Computed values

TiTa6Nb2 (10-10) surface (P-3m1, trigonal), 8.0 Å slab | BEEF-vdW | average DOS within approximately ±0.2 eV of the Fermi level: 1.529 states/eV per atom
Co4PdNi2 (Cm, monoclinic) | PBEsol | calculated band gap: 0.00 eV